When a free-standing (101) slab of tetragonal (P42/nmc) ZrO2 with 6 cation layers (indices referred to a 3.6 × 3.6 × 5.2 Å cell, clean surfaces, 2 Sm substituting for Zr and 1 O vacancy per 45 Å² surface cell, dopants in the second cation layer from the surface) is calculated with LDA on r2SCAN+rVV10 geometries (remark: not checked against measurements), the Sm incorporation energy from bixbyite Sm2O3 with monoclinic ZrO2 formed is -0.641 eV per Sm and the vacuum-level offset of the doped film minus that of the undoped film (dopant-side face relative to the opposite face) is -1.06 eV.